First-principles data

Dy$_6$ErS$_8$ (dysprosium erbium sulfide) (space group Fm$\bar{3}$m, No. 225) / DFT-r2SCAN / r2SCAN superconducting coherence length in the clean limit 2260 nm / clean-limit London penetration depth (r2SCAN) 50 nm / electron–phonon coupling constant times mean square phonon energy in r2SCAN 143 meV² / ω$_{log}$ (r2SCAN) 13.9 meV